Calculated properties

According to hybrid DFT (HSE06), TaBiBa2O6 (R-3) has a magnetic moment of 0.0 Bohr magnetons per atom. According to DFT (r2SCAN), the (010) Sn2YGe surface (Cmcm) has a specific surface energy of 0.8 J m-2. At the DFT (r2SCAN) level, TlZr3P2S2 (R-3m) shows a mean atomic volume of 21 Å3/atom. At the r²SCAN+rVV10 level, Ba3GeTe (Pnma) shows a theoretical band-gap energy of 0.0 eV. According to G0W0 with spin-orbit coupling, SnAl3In4Zn2MgSbN12 (P1) has a theoretical band-gap energy of 2.0 eV. At the hybrid DFT (HSE06) level, kesterite SnCdAg2S4 shows a theoretical smallest direct band-gap energy Eg,dir of 1.47 eV and a theoretical Eg (with SOC) of 1.46 eV. At the DFT (r2SCAN) level, SiPoO4 (I4_1/amd) shows a calculated density of 6.72 g cm⁻³, a formation energy ΔEcp relative to the most competing phases of 31 meV/atom and a cohesive energy Ec of 5.06 eV per atom. According to DFT (r2SCAN), zinc metaborate (C2/c) has a shear modulus G of 69 GPa and an E of 176 GPa. At the DFT (r2SCAN) level, Zr6Ni16Si7 (Fm-3m) shows a magnetic moment of 0.0 Bohr magnetons per atom. At the DFT (r2SCAN) level, Mg2Ge3O8 (P4332) shows a magnetic moment of 0.0 Bohr magnetons per atom. At the G₀W₀@r²SCAN (with r²SCAN's spin-orbit coupling added) level, Ta2MgO4 (Pnnm) shows a theoretical minimum direct band gap (G0W0+SOC) of 2.50 eV and a theoretical energy of the minimum direct gap above Eg in G₀W₀ with SO coupling of 0.07 eV. At the r²SCAN+U, scaled to measurement level, CaGe2O5 (P-1) shows an Eem(Mn²⁺) from r²SCAN+U of 1.99 eV. At the an independent-particle absorption spectrum (r²SCAN+rVV10, shifted to HSE06's gap) level, ZnKP (P6_3/mmc) (gap: HSE06, wavelength: 589, thickness: 500) shows a theoretical absorption onset relative to the band gap of 0.05 eV, a 589 nm refractive index of 2.97 and a birefringence at a wavelength of 589 nm of 0.935. According to DFT (r2SCAN), SnPt4 (Cmmm) has a mean atomic volume of 16 Å3/atom. According to r²SCAN+D4, B2TeO6 (P-1) has a shear modulus G of 40 GPa and an E of 95 GPa. At the the study of doping limits (r²SCAN, against HSE06's band edges) level, Al6InCu7O14 (P6_3/m) shows an EF − EV at the p-type doping limit of -0.55 eV.